At the r2SCAN+rVV10 level, the reaction Mg-O + H2O → Mg-OH + H-O of one molecule with one Mg-O bond in amorphous phase of MgAl2O4 (at one 2.2 Å bond picked as typical, with the attacked Mg bonded to 5 O, and the leaving O to 2 Al and 2 Mg at angles of 90°, 95° and 106° to the bond, before the molecule comes) (remark: a learned potential made the glass) shows an attacked-Mg Bader charge of 1.68 e and a Bader charge of the leaving oxygen of -1.67 e. At the r2SCAN+rVV10 level, the reaction Mg-O + HF → Mg-F + H-O of one molecule with one Mg-O bond in amorphous phase of MgSiO3 (at one 3.05 Å bond picked as typical, with the attacked Mg bonded to 5 O, and the leaving O to 2 Si at angles of 77° and 149° to the bond, with the molecule beside it, before it reacts) (remark: a learned potential made the glass; other bonds change too) shows an attacked-Mg Bader charge of 1.71 e, a Bader charge of the leaving oxygen of -1.63 e, a QTAIM charge of the molecule's F atom of -0.81 e and a net atomic charge of the transferred H from Bader analysis of 0.72 e. According to r2SCAN+rVV10, the reaction Mg-O + H2O → Mg-OH + H-O of one molecule with one Mg-O bond in amorphous phase of CaMgSi2O6 (at one 2.02 Å bond picked for a low transition state and for a low product, with the attacked Mg bonded to 5 O, and the leaving O to 1 Si, 1 Mg and 1 Ca at angles of 88° and 118° to the bond, before the molecule comes) (remark: a learned potential made the glass) has an attacked-Mg Bader charge of 1.68 e and a Bader charge of the leaving oxygen of -1.63 e.